NiPaF<sub>6</sub> in #225 | r²SCAN+U | density-of-states mass of conduction electrons: 45 mₑ | effective density of states for electrons at T = 300 K: 7.5e+21 per cm³ | gap to the next-higher conduction band in the same spin channel: 0.00 eV | spin splitting between the conduction band edges: 0.24 eV | hole density-of-states effective mass: 34 mₑ | effective valence band density of states (300 K): 4.9e+21 per cm³
Rb2HfTeO6 in Fm-3m | r2SCAN meta-GGA | density-of-states mass of conduction electrons: 0.90 mₑ | effective density of states for electrons at T = 300 K: 2.2e+19 per cm³ | splitting between the lowest and second-lowest conduction bands: 2.58 eV | m<sub>h</sub>*: 2.1 mₑ | hole density-of-states effective mass: 7.8 mₑ | effective valence band density of states (300 K): 5.5e+20 per cm³
CuZnMo<sub>2</sub>O<sub>8</sub> in #1 | r2SCAN meta-GGA | density-of-states mass of conduction electrons: 9.2 mₑ | effective density of states for electrons at T = 300 K: 7e+20 per cm³ | gap to the next-higher conduction band in the same spin channel: 0.05 eV | spin splitting between the conduction band edges: 1.97 eV | m<sub>h</sub>*: 9.1 mₑ | hole density-of-states effective mass: 8.3 mₑ
double perovskite Ba<sub>2</sub>MnMoO<sub>6</sub> | r²SCAN+U | density-of-states mass of conduction electrons: 4.0 mₑ | effective density of states for electrons at T = 300 K: 2e+20 per cm³ | gap to the next-higher conduction band in the same spin channel: 0.23 eV | m<sub>h</sub>*: 6.1 mₑ | hole density-of-states effective mass: 12 mₑ | effective valence band density of states (300 K): 9.9e+20 per cm³
Cs<sub>3</sub>KCu<sub>2</sub>P<sub>2</sub> in #6 | r²SCAN+rVV10 | density-of-states mass of conduction electrons: 0.41 mₑ | effective density of states for electrons at T = 300 K: 6.5e+18 per cm³ | splitting between the lowest and second-lowest conduction bands: 0.55 eV | m<sub>h</sub>*: 1.6 mₑ | hole density-of-states effective mass: 1.7 mₑ | effective valence band density of states (300 K): 5.6e+19 per cm³
YAgS<sub>2</sub> in #62 | r2SCAN meta-GGA | density-of-states mass of conduction electrons: 2.3 mₑ | effective density of states for electrons at T = 300 K: 8.7e+19 per cm³ | splitting between the lowest and second-lowest conduction bands: 0.00 eV | m<sub>h</sub>*: 0.92 mₑ | hole density-of-states effective mass: 0.93 mₑ | effective valence band density of states (300 K): 2.2e+19 per cm³
Na2NdSmS4 in P2/m | r2SCAN meta-GGA | density-of-states mass of conduction electrons: 1.0 mₑ | effective density of states for electrons at T = 300 K: 2.6e+19 per cm³ | splitting between the lowest and second-lowest conduction bands: 0.02 eV | m<sub>h</sub>*: 1.4 mₑ | hole density-of-states effective mass: 4.6 mₑ | effective valence band density of states (300 K): 2.5e+20 per cm³
C<sub>4</sub>H<sub>6</sub>O<sub>2</sub>S<sub>4</sub> in #2 | r²SCAN+rVV10 | density-of-states mass of conduction electrons: 4.4 mₑ | effective density of states for electrons at T = 300 K: 2.3e+20 per cm³ | splitting between the lowest and second-lowest conduction bands: 0.03 eV | m<sub>h</sub>*: 2.9 mₑ | hole density-of-states effective mass: 4.0 mₑ | effective valence band density of states (300 K): 2e+20 per cm³
Zn<sub>2</sub>Fe<sub>3</sub>VO<sub>8</sub> in #12 | r²SCAN+U | density-of-states mass of conduction electrons: 3.7 mₑ | effective density of states for electrons at T = 300 K: 1.8e+20 per cm³ | gap to the next-higher conduction band in the same spin channel: 0.28 eV | m<sub>h</sub>*: 3.7 mₑ | hole density-of-states effective mass: 5.9 mₑ | effective valence band density of states (300 K): 3.6e+20 per cm³
ZnBe<sub>3</sub>Se<sub>4</sub> in #215 | r2SCAN meta-GGA | density-of-states mass of conduction electrons: 1.0 mₑ | effective density of states for electrons at T = 300 K: 2.5e+19 per cm³ | splitting between the lowest and second-lowest conduction bands: 0.00 eV | m<sub>h</sub>*: 0.66 mₑ | hole density-of-states effective mass: 2.2 mₑ | effective valence band density of states (300 K): 8.2e+19 per cm³
NaCu<sub>2</sub>CmF<sub>8</sub> in #97 | r2SCAN meta-GGA | density-of-states mass of conduction electrons: 3.2 mₑ | effective density of states for electrons at T = 300 K: 1.5e+20 per cm³ | gap to the next-higher conduction band in the same spin channel: 0.22 eV | spin splitting between the conduction band edges: 3.00 eV | m<sub>h</sub>*: 26 mₑ | hole density-of-states effective mass: 9.0 mₑ
AgInHfS<sub>4</sub> in #74 | r2SCAN meta-GGA | density-of-states mass of conduction electrons: 0.38 mₑ | effective density of states for electrons at T = 300 K: 6e+18 per cm³ | splitting between the lowest and second-lowest conduction bands: 0.43 eV | m<sub>h</sub>*: 0.79 mₑ | hole density-of-states effective mass: 1.1 mₑ | effective valence band density of states (300 K): 3e+19 per cm³
FeVAsO6 in P42nm | r²SCAN+U | density-of-states mass of conduction electrons: 11 mₑ | effective density of states for electrons at T = 300 K: 9.4e+20 per cm³ | gap to the next-higher conduction band in the same spin channel: 0.00 eV | m<sub>h</sub>*: 8.5 mₑ | hole density-of-states effective mass: 13 mₑ | effective valence band density of states (300 K): 1.1e+21 per cm³
Rb2KPaO4 in P2/m | r2SCAN meta-GGA | density-of-states mass of conduction electrons: 4.6 mₑ | effective density of states for electrons at T = 300 K: 2.4e+20 per cm³ | splitting between the lowest and second-lowest conduction bands: 0.04 eV | m<sub>h</sub>*: 2.9 mₑ | hole density-of-states effective mass: 3.6 mₑ | effective valence band density of states (300 K): 1.7e+20 per cm³
LiCaAs in #62 | r2SCAN meta-GGA | density-of-states mass of conduction electrons: 1.4 mₑ | effective density of states for electrons at T = 300 K: 4.2e+19 per cm³ | splitting between the lowest and second-lowest conduction bands: 0.00 eV | m<sub>h</sub>*: 0.44 mₑ | hole density-of-states effective mass: 0.51 mₑ | effective valence band density of states (300 K): 9.2e+18 per cm³
K6H3ClF2 in C2/m | r2SCAN meta-GGA | density-of-states mass of conduction electrons: 0.58 mₑ | effective density of states for electrons at T = 300 K: 1.1e+19 per cm³ | splitting between the lowest and second-lowest conduction bands: 0.83 eV | m<sub>h</sub>*: 9.5 mₑ | hole density-of-states effective mass: 17 mₑ | effective valence band density of states (300 K): 1.7e+21 per cm³
Cs<sub>2</sub>LiAmCl<sub>6</sub> in #225 | r²SCAN+rVV10 | density-of-states mass of conduction electrons: 3.9 mₑ | effective density of states for electrons at T = 300 K: 1.9e+20 per cm³ | gap to the next-higher conduction band in the same spin channel: 3.54 eV | spin splitting between the conduction band edges: 2.58 eV | m<sub>h</sub>*: 7.2 mₑ | hole density-of-states effective mass: 9.0 mₑ
NiPaIrO<sub>6</sub> in #102 | r²SCAN+U | density-of-states mass of conduction electrons: 15 mₑ | effective density of states for electrons at T = 300 K: 1.5e+21 per cm³ | gap to the next-higher conduction band in the same spin channel: 0.00 eV | m<sub>h</sub>*: 3.9 mₑ | hole density-of-states effective mass: 10 mₑ | effective valence band density of states (300 K): 8.3e+20 per cm³
manganese(II) titanate in #63 | r²SCAN+U | density-of-states mass of conduction electrons: 2.6 mₑ | effective density of states for electrons at T = 300 K: 1e+20 per cm³ | gap to the next-higher conduction band in the same spin channel: 0.10 eV | m<sub>h</sub>*: 1.5 mₑ | hole density-of-states effective mass: 2.6 mₑ | effective valence band density of states (300 K): 1e+20 per cm³
Rb<sub>2</sub>U<sub>3</sub>WO<sub>12</sub> in #12 | r²SCAN+U | density-of-states mass of conduction electrons: 36 mₑ | effective density of states for electrons at T = 300 K: 5.4e+21 per cm³ | gap to the next-higher conduction band in the same spin channel: 0.00 eV | hole density-of-states effective mass: 35 mₑ | effective valence band density of states (300 K): 5.2e+21 per cm³ | energy separation to the next valence band of the same spin: 0.00 eV
TlBaUS<sub>4</sub> in #107 | r²SCAN+rVV10 | density-of-states mass of conduction electrons: 13 mₑ | effective density of states for electrons at T = 300 K: 1.2e+21 per cm³ | gap to the next-higher conduction band in the same spin channel: 0.00 eV | hole density-of-states effective mass: 29 mₑ | effective valence band density of states (300 K): 4e+21 per cm³ | energy separation to the next valence band of the same spin: 0.24 eV
CaCdPH in #186 | r2SCAN meta-GGA | density-of-states mass of conduction electrons: 1.1 mₑ | effective density of states for electrons at T = 300 K: 2.8e+19 per cm³ | splitting between the lowest and second-lowest conduction bands: 0.88 eV | m<sub>h</sub>*: 0.64 mₑ | hole density-of-states effective mass: 1.1 mₑ | effective valence band density of states (300 K): 2.9e+19 per cm³
B<sub>8</sub>O in #12 | r2SCAN meta-GGA | density-of-states mass of conduction electrons: 1.9 mₑ | effective density of states for electrons at T = 300 K: 6.4e+19 per cm³ | splitting between the lowest and second-lowest conduction bands: 0.16 eV | m<sub>h</sub>*: 0.57 mₑ | hole density-of-states effective mass: 0.82 mₑ | effective valence band density of states (300 K): 1.9e+19 per cm³
Cs<sub>2</sub>BiGaBr<sub>6</sub> in #87 | r²SCAN+rVV10 | density-of-states mass of conduction electrons: 0.42 mₑ | effective density of states for electrons at T = 300 K: 6.9e+18 per cm³ | splitting between the lowest and second-lowest conduction bands: 0.02 eV | m<sub>h</sub>*: 0.099 mₑ | hole density-of-states effective mass: 0.091 mₑ | effective valence band density of states (300 K): 6.9e+17 per cm³
Ce2SnBr8 in C2/m | r²SCAN+rVV10 | density-of-states mass of conduction electrons: 34 mₑ | effective density of states for electrons at T = 300 K: 5e+21 per cm³ | gap to the next-higher conduction band in the same spin channel: 0.00 eV | hole density-of-states effective mass: 23 mₑ | effective valence band density of states (300 K): 2.8e+21 per cm³ | energy separation to the next valence band of the same spin: 0.00 eV
Sr<sub>2</sub>HfZrO<sub>6</sub> in #225 | r2SCAN meta-GGA | density-of-states mass of conduction electrons: 1.4 mₑ | effective density of states for electrons at T = 300 K: 4.3e+19 per cm³ | splitting between the lowest and second-lowest conduction bands: 0.00 eV | m<sub>h</sub>*: 2.0 mₑ | hole density-of-states effective mass: 5.9 mₑ | effective valence band density of states (300 K): 3.6e+20 per cm³
TlHPO<sub>3</sub> in #14 | r2SCAN meta-GGA | density-of-states mass of conduction electrons: 1.8 mₑ | effective density of states for electrons at T = 300 K: 6.3e+19 per cm³ | splitting between the lowest and second-lowest conduction bands: 0.19 eV | m<sub>h</sub>*: 1.9 mₑ | hole density-of-states effective mass: 3.0 mₑ | effective valence band density of states (300 K): 1.3e+20 per cm³
CsNaV<sub>2</sub>Br<sub>8</sub> in #148 | r²SCAN+U+rVV10 | density-of-states mass of conduction electrons: 10 mₑ | effective density of states for electrons at T = 300 K: 7.9e+20 per cm³ | gap to the next-higher conduction band in the same spin channel: 0.00 eV | spin splitting between the conduction band edges: 0.91 eV | m<sub>h</sub>*: 9.2 mₑ | hole density-of-states effective mass: 9.9 mₑ
Cs2LiCoO4 in Fddd, #70 | r²SCAN+U | density-of-states mass of conduction electrons: 12 mₑ | effective density of states for electrons at T = 300 K: 1.1e+21 per cm³ | gap to the next-higher conduction band in the same spin channel: 0.00 eV | m<sub>h</sub>*: 17 mₑ | hole density-of-states effective mass: 12 mₑ | effective valence band density of states (300 K): 1.1e+21 per cm³
BaSrAs<sub>2</sub> in #189 | r²SCAN+rVV10 | density-of-states mass of conduction electrons: 0.39 mₑ | effective density of states for electrons at T = 300 K: 6.1e+18 per cm³ | splitting between the lowest and second-lowest conduction bands: 0.51 eV | m<sub>h</sub>*: 0.88 mₑ | hole density-of-states effective mass: 1.4 mₑ | effective valence band density of states (300 K): 4.2e+19 per cm³
Sr<sub>2</sub>LaInSe<sub>4</sub> in #10 | r²SCAN+rVV10 | density-of-states mass of conduction electrons: 0.77 mₑ | effective density of states for electrons at T = 300 K: 1.7e+19 per cm³ | splitting between the lowest and second-lowest conduction bands: 1.23 eV | m<sub>h</sub>*: 0.45 mₑ | hole density-of-states effective mass: 0.48 mₑ | effective valence band density of states (300 K): 8.4e+18 per cm³
Li4RhSnO6 in C2 | r2SCAN meta-GGA | density-of-states mass of conduction electrons: 17 mₑ | effective density of states for electrons at T = 300 K: 1.8e+21 per cm³ | gap to the next-higher conduction band in the same spin channel: 2.22 eV | m<sub>h</sub>*: 4.0 mₑ | hole density-of-states effective mass: 5.7 mₑ | effective valence band density of states (300 K): 3.4e+20 per cm³